Computed values

a-InGaZnO4 (cooling rate 270 K/ps), O atom (bonded to 1 In, 1 Ga and 1 Zn; 2.67 Å from the defect) at an O vacancy holding one H (charge -1; as H on metal; the missing O was bonded to 2 In and 2 Zn; nearest metals Zn at 1.7 Å, Zn at 1.9 Å, In at 2.7 Å, In at 2.7 Å and Ga at 3.2 Å) by LAK on r²SCAN geometries (remark: such values missed their lab check; a learned potential made the glass; metals trap two of the electrons, and in HSE06 such forms are almost never as stable as charge +1; includes a lasting rearrangement of the glass) => oxygen-17 quadrupolar coupling C_Q 2.39 MHz